First-principles data

K2NiF4-type VSr2O4
functional: r2SCAN+U
largest atom-resolved magnetic moment: 0.77 Bohr magnetons
magnetisation μ0M: 0.00 T
lowest energy among non-FM spin configurations, referenced to FM: -11 meV per magnetic atom

La2C3 (I-43d), no spin
functional: r2SCAN+rVV10
ρ: 6.11 g/cm³
cohesion energy: 6.63 eV/atom
Fermi-level density of states: 0.466 per eV per atom
experimental value: La2C3 (I-43d): density 6.08 g/cm³

Ni2HfSi (Fm-3m)
functional: r2SCAN
atomic volume: 13.1 Å³ per atom

ScTiN2 (R-3m)
functional: r2SCAN
energy of the chalcopyrite polymorph relative to this structure: 351 meV atom⁻¹